DFT results

At the DFT-PBEsol level, nickel on the zinc site (14-fold site) in LaPd<sub>4</sub>Zn<sub>8</sub> (C2/m) (sublattice concentration 1/16) shows a substitution energy of 0.34 eV.

According to hybrid DFT (HSE06), nitrogen on the selenium site in lead diselenide (I4/mcm) (sublattice concentration 1/16) (remark: doubtful: it includes the strain energy of another functional's geometry) has a substitution energy of 3.65 eV.

According to hybrid DFT (HSE06), selenium on the tellurium site in rock salt gallium telluride (Fm-3m) (sublattice concentration 1/16) has a substitution energy of -0.17 eV.

At the hybrid DFT (HSE06) level, Rb substituting for Ba in BaY2O4 (Fd-3m) (1 in 8) (remark: doubtful: the run may have ended in a false, metastable or unconverged electronic or spin state) shows a substitution energy of 5.71 eV.

According to DFT (r2SCAN), cadmium on the bismuth site in PdSn<sub>6</sub>Bi<sub>2</sub> (P31m) (sublattice concentration 1/6) has a substitution energy of -0.13 eV.

At the PET-OMat-S+D3(BJ) (machine-learned potential) level, lead on the antimony site in tetradymite-type Sb<sub>2</sub>SeTe<sub>2</sub> (sublattice concentration 1/14) shows a substitution energy of -0.44 eV.

At the hybrid DFT (HSE06) level, gallium on the vanadium site in alpha-vanadium pentoxide (sublattice concentration 1/8) (remark: doubtful: it relaxed to a cell whose proportions differ from the given one's by over 8%) shows a substitution energy of 6.19 eV.

According to DFT (LDA), cobalt on the titanium site in TiAl<sub>2</sub> (I4<sub>1</sub>/amd) (sublattice concentration 1/8) (remark: doubtful: it includes the strain energy of another functional's geometry) has a substitution energy of 1.24 eV.

At the DFT-PBEsol level, tungsten on the tantalum site in ordered Hf<sub>0.5</sub>Zr<sub>0.5</sub>TaGe (I4mm) (sublattice concentration 1/10) shows a substitution energy of 0.32 eV.

At the TM level, O substituting for N in TiZrCN (R3m) (1 in 7) (remark: doubtful: it includes the strain energy of another functional's geometry) shows a substitution energy of -2.04 eV.

According to DFT-PBEsol, rhenium on the molybdenum site in NbMoGe<sub>4</sub> (C2/m) (sublattice concentration 1/6) has a substitution energy of 0.60 eV.

At the vdW-DF2 level, indium on the silver site in SrAg<sub>3</sub>Al<sub>2</sub> (P6/mmm) (sublattice concentration 1/18) shows a substitution energy of 0.36 eV.